Computed values

formula  symmetry  theory  remark  result
Bi2Ni3S2  C2/m, No. 12  r²SCAN  -  bulk modulus 67 GPa
Au2PdZn3  P4/mmm, No. 123  r²SCAN  metallic, and in good metals electrons carry most of the heat  Pugh's ductility index (B/G) 5.36; longitudinal sound velocity v_L 3.72 km/s; transverse elastic wave velocity v_t 1.44 km/s; mean acoustic wave velocity 1.63 km/s; Debye temp. 196 K; κ_ph,min 0.60 W/(m·K)
AuSn2  I4/mcm, No. 140  r²SCAN  -  ħω_p (intraband, unscreened) 6.94 eV; energy of the lowest-lying plasmon 12.49 eV; −Re(ε)/Im(ε) at a wavelength of 633 nm 0.86; solar absorptance at zero transmittance 22 %; visible light transmission (VLT) through a 10 nm film 12 %; hyperbolic bandwidth 0.00 eV
BiO8Sr6  Fm-3m, No. 225  r²SCAN  -  σ_abs/V for a small spherical nanoparticle in water at λ = 400–700 nm 2.7 μm²/μm³; σ_abs/V for a small spherical nanoparticle in water at λ = 700–1350 nm 0.24 μm²/μm³
CaLaMnO6Ru  Pc, No. 7  r2SCAN+U  -  magnetic moment per atom 0.20 μB/atom
TiTaO4  Cmm2  r2SCAN+U  -  m_h* along a 18 m_0; b-axis hole mass m_h,b 21 m_0
AlCuPdZr  P-6m2, No. 187  r²SCAN  -  11 component of the elastic stiffness tensor in Voigt notation 236 GPa; 12 component of the elastic stiffness tensor in Voigt notation 112 GPa; 13 component of the elastic stiffness tensor in Voigt notation 94.8 GPa; 33 component of the elastic stiffness tensor in Voigt notation 251 GPa; 44 component of the elastic stiffness tensor in Voigt notation 53.8 GPa
LaPb2S4Tl  P2/m, No. 10  r2SCAN+rVV10  -  electron effective mass m* 0.66 m_0
CCuNa5O5  Pmm2, No. 25  r2SCAN shifted to the HSE06 gap  -  refractive index n along [100] at λ = 589 nm 1.59; refractive index n along [010] at λ = 589 nm 1.69; c-axis refractive index at 589 nm 1.67
Cu9Pd2Pt  P4/mmm, No. 123  r²SCAN  -  11 component of the elastic stiffness tensor in Voigt notation 216 GPa; 12 component of the elastic stiffness tensor in Voigt notation 155 GPa; 13 component of the elastic stiffness tensor in Voigt notation 156 GPa; 33 component of the elastic stiffness tensor in Voigt notation 215 GPa; 44 component of the elastic stiffness tensor in Voigt notation 83.0 GPa; 66 component of the elastic stiffness tensor in Voigt notation 83.6 GPa
Ga2MgZn2  I4/mmm, No. 139  r²SCAN  -  resistivity–mean free path product along the worst axis 20.3 ×10⁻¹⁶ Ω m²
ClEuHfO3  C2/m, No. 12  r²SCAN  -  magnetic moment per atom 1.00 μB/atom
double perovskite LiO6ReSr2  I4/m, No. 87  HSE  -  computed E_gap 3.29 eV
Ca2MgCu4Ge3  P-4m2  r²SCAN  -  perceptual lightness L* 76; colour parameter a* 7; b* value 7; CIELAB chroma C* 10
Ba3Cu4P4  P-3m1, No. 164  r²SCAN  -  electron occupation of the 5p subshell per barium atom 6.0; Ba 5p-band center vs. E_F (occupied states) -13.48 eV; electron occupation of the 3d subshell per copper atom 9.7; Cu 3d-band center vs. E_F (occupied states) -3.04 eV; electron occupation of the 3p subshell per phosphorus atom 4.5; P 3p-band center vs. E_F (occupied states) -2.72 eV
BaPtCm2O5  P4/mbm, No. 127  r²SCAN  -  net magnetisation 0.00 μB per formula unit